First-principles data

Formula  Method  Result
surface of NC–Si–CH2–Si(O)(O)–F dimers strained by −0.2%  r²SCAN ΔSCF with a full core hole  O 1s BE shift -0.62 eV; Si 2p binding energy shift of the right atom 2.93 eV
H3C–Si(O)(O)–Si–OH dimers at −2% strain  VASP (PBE, initial state)  O 1s BE shift 0.25 eV; Si 2p binding energy shift of the left atom 1.21 eV
H3CO–Si–CH2–Si(O)–NH2 dimers at −1% strain  VASP (PBE, half hole)  O 1s BE shift 0.18 eV; N 1s BE shift 0.18 eV; Si 2p binding energy shift of the left atom 1.23 eV; Si 2p binding energy shift of the right atom 1.30 eV
HS-Si(O)-O-Si-CH3 dimer model with +1% imposed strain  r²SCAN ΔSCF with a full core hole  O 1s BE shift -0.67 eV; Si 2p binding energy shift of the left atom 1.99 eV; Si 2p binding energy shift of the right atom 1.07 eV
surface of H2N–Si–O–Si(CH2)(O)–F dimers (strain ε = +0.5%)  VASP (PBE, half hole)  O 1s BE shift -0.35 eV; Si 2p binding energy shift of the right atom 3.07 eV
H3CO–Si(O)(O)–Si–OH dimers at +2% strain  VASP (PBE, half hole)  O 1s BE shift 0.30 eV; Si 2p binding energy shift of the left atom 2.44 eV